* amorphous In-Zn oxide (In:Zn = 1:1), Zn atom (bonded to 4 O; 3.52 Å from the defect) at an O vacancy holding one H (charge +1; as H on metal; the missing O was bonded to 1 In and 3 Zn; nearest metals Zn at 1.7 Å, In at 2.2 Å, Zn at 2.4 Å, Zn at 2.5 Å and In at 3.3 Å): r²SCAN (remark: not checked against measurements; a learned potential made the glass; without the cell's charged background, about 0.2 eV higher per unit of positive charge; with the core hole its sign may differ) initial-state contribution to the Zn 1s binding energy shift from the average over Zn atoms in the defect-free film 0.10 eV, initial-state contribution to the Zn 1s binding energy shift, referenced to the same atom with no defect present 0.01 eV
* an isolated pair of neutral H and Co atoms, lowest electronic state found, relative to the separate atoms: scalar-relativistic CCSD(T) (remark: not checked against measurements) interatomic potential energy U(r) at r = 0.6 Å 31.42 eV, interatomic potential energy U(r) at r = 0.7 Å 17.29 eV, interatomic potential energy U(r) at r = 0.8 Å 9.339 eV, interatomic potential energy U(r) at r = 0.9 Å 4.950 eV, interatomic potential energy U(r) at r = 1 Å 1.882 eV, interatomic potential energy U(r) at r = 1.2 Å -0.944 eV
* gas-phase dissociative electron attachment e⁻ + SnCl3(dmae) → SnCl2(dmae)⁻ + Cl, dmae: 2-dimethylaminoethoxo: B2GP-PLYP-D3(BJ)//ωB97X-D3(BJ) (remark: not checked against measurements) minimum energy thermochemically required for the reaction at 0 K 0.48 eV
* 2H-MoS2 (space group P63/mmc), Pd on Mo's site: r2SCAN+rVV10 (remark: the spin is unsure; a lower state may be missing) number of singly occupied orbitals in the -1 charge state 1, local magnetic moment on the Pd atom in charge state -1, within its PAW sphere 0.06 μ_B